First-principles data

At the r2SCAN meta-GGA level, Heusler Co2FeSn [Fm-3m] shows a lowest optical phonon at the zone centre (negative if imaginary) of 182.2 cm⁻¹.

According to SevenNet-0 (machine-learned potential), As$_2$ZrO$_5$ [No. 36] has a lowest optical phonon at the zone centre (negative if imaginary) of 32.29 cm⁻¹.

According to HSE06 hybrid DFT, CdHgZn$_4$S$_6$ [No. 156] has a lowest optical phonon at the zone centre (negative if imaginary) of 26.86 cm⁻¹.

According to DFT (PBEsol), MnIr$_2$Ga [No. 225] has a lowest optical phonon at the zone centre (negative if imaginary) of 143.4 cm⁻¹.

According to DFT (PBEsol), Mg$_3$Ga$_2$O$_6$ [No. 160] (under biaxial strain of -1.6% in the (0001) plane) has a lowest optical phonon at the zone centre (negative if imaginary) of 59.84 cm⁻¹, a mean electronic relative permittivity of 3.601, a long-wavelength refractive index (mean over directions) of 1.898 and a birefringence (extraordinary less ordinary index) of -0.046.

At the DFT (PBEsol) level, pseudobrookite-type Sc$_2$TiO$_5$ shows a lowest optical phonon at the zone centre (negative if imaginary) of 101.2 cm⁻¹, a mean electronic relative permittivity of 4.832, a mean lattice thermal conductivity at 300 K of 8.378 W/(m K), a mean lattice thermal conductivity at 300 K with a single isotope of each element of 8.389 W/(m K) and a long-wavelength refractive index (mean over directions) of 2.198.

At the HSE06+D3(BJ) level, ReMoSSe$_3$ [No. 156] shows a lowest optical phonon at the zone centre (negative if imaginary) of 36.47 cm⁻¹.

According to DFT (PBEsol), In$_3$GaTeS$_3$ [No. 6] has a lowest optical phonon at the zone centre (negative if imaginary) of 38.73 cm⁻¹.